compound & system & theory & remark & r(C···H) of the scissile bond in the transition structure [angstrom] & imaginary frequency of the transition state (magnitude, rigid slab) [1/cm] & net Bader charge of the adsorbate at the transition state [e] & ZPE(TS) − ZPE(reactant state) [eV] \\
\hline
the reaction Ru(CH2CHCHCH2)(PhEt)* → Ru(cyclo[C(CH2CH2)CHCHCHCHCH])(CH2CHCHCH2)* + H* on Ru(10-15) precovered with 5.9 NH per nm² & 1.69 nm² cell, PhEt: ethylbenzene & rev-vdW-DF2 & the barrier may be far too high, as the path may not begin at the reactant's lowest pose; the layer rearranges into a higher form than its reference, and a lower one may exist; the search may have missed a lower arrangement of the layer & 1.48 & 793 & -0.83 & -0.19 \\